First-principles data

Within HSE06 hybrid DFT, the (10-10) facet of LiTl2TiCl6 (P-3m1, trigonal) (11.9 Å slab) is found to have a largest on-site spin moment of 0.856 μB.

The point defect V(Ge)× (site 2 of 3) in SnGe (P-6m2, hexagonal) (Ge-rich environment, 36 atoms per supercell) was studied in r2SCAN meta-GGA (remark: doubtful), where its E_form equals 1.81 eV.

SrCaAuAsO6 (Cm, monoclinic) was studied in AM05 (remark: doubtful: it includes the strain energy of another functional's geometry), where its heat of formation equals -1.67 eV/atom.

Within MACE-MPA-0 (machine-learned potential), Fe2PtNi (R-3m) is found to have a bulk modulus B of 192 GPa.